Calculated properties

Within r2SCAN, Hf₃B₄Se [P-6m2] is found to have a modulus of rigidity of 181 GPa and a modulus of elasticity of 423 GPa.
half-Heusler MgPtSn was studied in PBEsol, where its modulus of rigidity equals 34 GPa and its modulus of elasticity equals 92 GPa.
Within r2SCAN, Ca₃ZnAl₆O₁₃ [R3m] is found to have a modulus of rigidity of 36 GPa and a modulus of elasticity of 97 GPa.
SrMg₂Ga₂N₄ [P4/m] was studied in r2SCAN, where its modulus of rigidity equals 70 GPa and its modulus of elasticity equals 179 GPa.
ordered InAs₀.₁₂₅P₀.₈₇₅ [F-43m] was studied in r²SCAN+rVV10, where its modulus of rigidity equals 33 GPa and its modulus of elasticity equals 86 GPa.
ZnIn₃N₄ [P-43m] was studied in r²SCAN+rVV10, where its modulus of rigidity equals 44 GPa and its modulus of elasticity equals 119 GPa.
CaNd2Te4 [I-42d] was studied in r²SCAN+rVV10, where its modulus of rigidity equals 27 GPa and its modulus of elasticity equals 70 GPa.
Within r²SCAN+rVV10, AgBi5Te2 [R3m] is found to have a modulus of rigidity of 14 GPa and a modulus of elasticity of 36 GPa.